First-principles data

Compound  Symmetry  System  Method  Remark  Energy of substitution [eV]
Ta2N  P-31m  F substituting for N (site 1 of 2), 1 in 9  PET-MAD-S 1.6 (machine-learned potential)  -  2.61
BaAg2BSe4  I-42m  C substituting for B, 1 in 4  r²SCAN+SOC  doubtful: it includes the strain energy of another functional's geometry  2.47
Ag1 Al4 Cu2  #166  point defect Zn(Al) (next to 12 Al), 1 in 16  hybrid DFT (HSE06)  -  0.10
Br1 Cs1 F6  #166  point defect I(Br), 1 in 4  DFT (r2SCAN)  doubtful  -3.64
Al1 Ca1 Cu2 S4  #121  point defect Cd(Al), 1 in 4  PET-MAD-S 1.6 (machine-learned potential)  -  2.63
LiNbO2  P63/mmc  Ca substituting for Li, 1 in 8  hybrid DFT (HSE06)  doubtful: it includes the strain energy of another functional's geometry  2.07
Y2IrRh3Ge4  C222  Bi substituting for Ge (next to 1 Ge and 4 Rh), 1 in 12  DFT-PBEsol  -  2.02
Al3 As3 B5 P5  #156  point defect S(P) (site 1 of 5), 1 in 15  PET-MAD-S 1.6+D3(BJ) (machine-learned potential)  doubtful: the cells may differ in a second way, such as a distortion that only some of them made, so their differences needn't come from the stated change  0.78
thortveitite-type Sc2Ge2O7  C2/m  V substituting for Ge, 1 in 6  DFT (r2SCAN)  -  -2.11
Cr1 O8 Sb1 Sc2  #65  point defect Hf(Sc), 1 in 8  DFT (r2SCAN)  doubtful  -1.76
Cd2 O6 W1 Zn1  #14  point defect In(Zn), 1 in 4  r²SCAN+D3(BJ)-ATM  -  0.70
Hf5 Ir6 Mg1  #12  point defect Ru(Ir) (next to 6 Hf, 4 Ir and 2 Mg), 1 in 12  r²SCAN+rVV10  -  0.29
Mg2IrAl3  R-3m  Ag substituting for Ir, 1 in 8  DFT-PBEsol  -  1.84
Hf2 S8 Sn1 Ta1  #156  point defect La(Hf) (site 2 of 2), 1 in 8  DFT (r2SCAN)  doubtful: it includes the strain energy of another functional's geometry  1.86
Mo3Al8  C2/m  W substituting for Mo (11-fold site), 1 in 9  DFT (r2SCAN)  -  0.62
PtNi3Si5  P3m1  Co substituting for Ni (next to 1 Pt and 7 Si), 1 in 12  hybrid DFT (HSE06)  -  0.33
Cu3NbS3Se  R3m  As substituting for Se, 1 in 4  DFT (LDA)  doubtful: it includes the strain energy of another functional's geometry  1.82
BaSb₂B₂O₇  R32, no. 155  Zn dopant on a B site, 1 out of 6  DFT (r2SCAN)  -  4.43
C1 Sc5  #166  point defect P(C), 1 in 4  TM  doubtful: it includes the strain energy of another functional's geometry  -0.60
Al2 N8 Sn3 Zn3  #6  point defect Pb(Sn) (site 1 of 3), 1 in 6  PET-OMAD-S (machine-learned potential)  -  1.93
WSTe  -  Mo substituting for W (6-fold site) in a sheet, 1 in 12  hybrid DFT (HSE06)  doubtful: it includes the strain energy of another functional's geometry  -0.40
Cl2 Hg3 Te2  #199  point defect As(Te), 1 in 8  DFT (LDA)  doubtful: it includes the strain energy of another functional's geometry  1.21
Ag2 Ba1 S1 Si1 Te3  #8  point defect B(Si), 1 in 4  PET-OMat-S (machine-learned potential)  -  1.03
Hf2Zr2CN  Cmmm  Se substituting for N, 1 in 4  r²SCAN+D3(BJ)  -  3.05
Cr3 Si1  #223  point defect Na(Si), 1 in 8  MS1  -  6.65
Cd2 Hg1 O3  #166  point defect Tl(Cd), 1 in 8  hybrid DFT (HSE06)  doubtful: it includes the strain energy of another functional's geometry  1.31
La1 P1 S1  #62  point defect Ge(P), 1 in 8  GAM  doubtful: it includes the strain energy of another functional's geometry  0.90
Bi2 O2 Se3 Sr2  #12  point defect As(Se) (10-fold site), 1 in 9  PET-MAD-S 1.6 (machine-learned potential)  -  1.67
Pd4 Ru1 Ti3  #123  point defect Pt(Pd) (next to 8 Pd, 1 Ru and 5 Ti), 1 in 16  hybrid DFT (HSE06)  -  -0.51
Sn4Si4CGe7  P1  In substituting for Si (site 4 of 4), 1 in 8  BEEF-vdW  doubtful: it includes the strain energy of another functional's geometry  0.40
Lu2Au2In  P4/mbm  Cd substituting for Au, 1 in 12  rMS-RPBEl  doubtful: it includes the strain energy of another functional's geometry  1.25
Pb6 S1 Te5  #164  point defect Sb(Pb) (site 2 of 3), 1 in 24  hybrid DFT (HSE06)  doubtful: it includes the strain energy of another functional's geometry  1.64